{"formula": "SrLaAuIn intermetallic", "sg": "F-43m", "xc": "PET-MAD-S 1.6 (machine-learned potential)", "longitudinal speed of sound in a polycrystal [km/s]": 3.121, "transverse speed of sound in a polycrystal [km/s]": 1.552, "elastic Debye temperature [K]": 168.9}
{"formula": "rhodium silicide Rh3Si", "sg": "P4/mmm", "xc": "PBEsol", "longitudinal speed of sound in a polycrystal [km/s]": 6.104, "transverse speed of sound in a polycrystal [km/s]": 3.176, "elastic Debye temperature [K]": 448.6}
{"formula": "CsRbMg3SiAs4", "sg": "P2", "xc": "PBEsol", "longitudinal speed of sound in a polycrystal [km/s]": 3.531, "transverse speed of sound in a polycrystal [km/s]": 2.104, "elastic Debye temperature [K]": 231.0}
{"formula": "TaNb2Mo3 intermetallic", "sg": "Amm2", "xc": "PBEsol", "longitudinal speed of sound in a polycrystal [km/s]": 5.571, "transverse speed of sound in a polycrystal [km/s]": 2.730, "elastic Debye temperature [K]": 359.8}